Calculated properties

Within r2SCAN, a substitutional Sn impurity at the As site in zinc-blende gallium arsenide (F-43m) (defect charge of -1) (remark: such values missed their lab check; one k-point can split like atoms by about 0.3 eV) is found to have an As 3d binding-energy shift from the defect-free crystal in the initial-state approximation (average of 3 atoms 4.0 Å from the defect center) of -0.27 eV and an As 3d binding-energy shift from the defect-free crystal in the initial-state approximation (average of 9 atoms 4.1 Å from the defect center) of -0.27 eV.